We ran DFT-LDA on AlGaNP (P3m1, #156) (uniaxial strain ε = +1% along [0001]) and found that its energy relative to the unstrained structure is 0.977 meV/atom and its axial stress under uniaxial loading (tensile positive) is 2.235 GPa.
We ran PET-OMat-S (machine-learned potential) on MoO8Ta2V (Cm, #8) ((001)-plane biaxial strain: +1%) and found that its energy relative to the unstrained structure is 2.673 meV/atom and its mean biaxial stress (tension positive) is 3.033 GPa.
We ran PET-OMat-S (machine-learned potential) on WRu4Ir (Amm2) (-2.4% uniaxial strain along [100]) and found that its energy relative to the unstrained structure is 12.63 meV/atom and its axial stress under uniaxial loading (tensile positive) is -11.76 GPa.
When ordered Zn0.5Hg0.5Se0.75Te0.25 (Pm, #6) (uniaxial strain ε = -2.4% along [100]) is calculated with DFT-LDA, the energy relative to the unstrained structure is 3.279 meV/atom and the axial stress under uniaxial loading (tensile positive) is -1.620 GPa.
We ran r2SCAN meta-GGA on NbW2Ge3Si3 (I4mm) (+2% biaxial strain in the (100) plane, other dimensions held) (remark: doubtful) and found that its energy relative to the unstrained structure is 15.50 meV/atom.
We ran PET-OMat-S+D3(BJ) (machine-learned potential) on CoKO2 (Cmme, #67) ((001)-plane biaxial strain: +1%) and found that its energy relative to the unstrained structure is 1.615 meV/atom and its mean biaxial stress (tension positive) is 1.811 GPa.
We ran PET-OMat-S (machine-learned potential) on MgTe3Zn2 (P3m1, #156) ((11-20)-plane biaxial strain: +0.8%) and found that its energy relative to the unstrained structure is 0.913 meV/atom and its mean biaxial stress (tension positive) is 0.575 GPa.
When orthorhombic tridymite (silicon dioxide) (C2221, #20) ((001)-plane biaxial strain: -0.75%) is calculated with DFT (PBEsol), the energy relative to the unstrained structure is 0.571 meV/atom and the mean biaxial stress (tension positive) is -0.411 GPa.
We ran DFT (PBEsol) on anatase-type SnO2 (I41/amd) (-1.5% biaxial strain in the (100) plane) and found that its energy relative to the unstrained structure is 6.470 meV/atom and its mean biaxial stress (tension positive) is -4.853 GPa.
We ran r2SCAN meta-GGA on BeGa2O4 (P21/m) (+3.6% biaxial strain in the (001) plane, other dimensions held) and found that its energy relative to the unstrained structure is 30.41 meV/atom and its mean biaxial stress (tension positive) is 11.25 GPa.
When Al3C5Ti3 (P63/mmc, #194) ((0001)-plane biaxial strain: -1%) is calculated with PET-OMat-S (machine-learned potential), the energy relative to the unstrained structure is 3.184 meV/atom and the mean biaxial stress (tension positive) is -4.807 GPa.
When monoclinic ZrO2 (P21/c) (+2% uniaxial strain along [001]) is calculated with rigid-ion Morse (force field), the energy relative to the unstrained structure is 1.930 meV/atom and the axial stress under uniaxial loading (tensile positive) is 2.350 GPa.